DFT results

Compound  Case  Theory  Remark  Result
pair of neutral Sr and Ta atoms in vacuum  CM-frame energies, classical scattering off the repulsive wall of the lowest electronic state found  scalar-relativistic CCSD(T)  not checked against measurements; less sure, as one determinant describes the pair poorly  momentum-transfer cross section (at 100 eV) 5.10 Å²; momentum-transfer cross section (at 300 eV) 3.25 Å²; momentum-transfer cross section (at 1000 eV) 1.83 Å²
isolated Tc⁰–Tc⁰ atom pair  CM-frame energies, classical scattering off the repulsive wall of the lowest electronic state found  scalar-relativistic LDA  not checked against measurements  momentum-transfer cross section (at 100 eV) 4.30 Å²; momentum-transfer cross section (at 300 eV) 2.95 Å²; momentum-transfer cross section (at 1000 eV) 1.75 Å²; momentum-transfer cross section (at 3000 eV) 0.940 Å²